{"compound": "Ti6Co7Ga16", "space_group": "I4/mmm", "method": "r²SCAN", "cell volume per atom [Å³ per atom]": 13.8}
{"compound": "V14WCr", "space_group": "Cmmm", "method": "r²SCAN", "cell volume per atom [Å³ per atom]": 13.4}
{"compound": "Pm2P3N7", "space_group": "C2/c", "method": "r²SCAN", "cell volume per atom [Å³ per atom]": 11.9}
{"compound": "Y3Mg2VS8", "space_group": "R-3m", "method": "r²SCAN", "cell volume per atom [Å³ per atom]": 23.3}
{"compound": "La3OsO8", "space_group": "P-1", "method": "r²SCAN", "cell volume per atom [Å³ per atom]": 14.0}
{"compound": "Ti5CuSn3", "space_group": "P6_3/mcm", "method": "r²SCAN", "cell volume per atom [Å³ per atom]": 17.8}
{"compound": "V5O12", "space_group": "C2", "method": "r2SCAN+U", "cell volume per atom [Å³ per atom]": 11.5}
{"compound": "PtAl2Br8", "space_group": "C2/m", "method": "r2SCAN+rVV10", "cell volume per atom [Å³ per atom]": 31.3}